DFT results

When an O atom (neighbours In at 2.08 Å (which has 3 O), In at 2.16 Å (5 O), In at 2.18 Å (5 O), In at 2.60 Å (6 O); 2.26 Å from the defect) at an O vacancy (charge +1; the missing O was bonded to 3 In; nearest metals In at 1.7 Å, In at 2.1 Å, In at 2.7 Å, In at 3.0 Å and In at 3.5 Å) in non-crystalline In–Ga–Zn oxide with [In]:[Ga]:[Zn] = 10:1:1 is calculated with HSE06 on r2SCAN geometries (remark: not checked against measurements; a learned potential made the glass; the structure isn't a minimum in HSE06; this form is never the stable one in HSE06), the isotropic ¹⁷O hyperfine coupling is -35.9 MHz, the principal ¹⁷O hyperfine value (smallest in size) is -19.9 MHz, the principal ¹⁷O hyperfine value (middle in size) is -20.5 MHz and the principal ¹⁷O hyperfine value (largest in size) is -67.2 MHz.

When Ni(tmeda)(CH3)Cl adsorbed on Ni(111) (tmeda: tetramethylethylenediamine) is calculated with rev-vdW-DF2, the shortest bond from adsorbate Ni to surface Ni is 2.44 Å, the shortest bond from adsorbate C to surface Ni is 2.06 Å, the shortest bond from adsorbate H to surface Ni is 1.75 Å, the shortest bond from adsorbate Cl to surface Ni is 2.25 Å, the Ni-C bond length within the adsorbate is 1.95 Å and the C-H bond length within the adsorbate is 1.19 Å.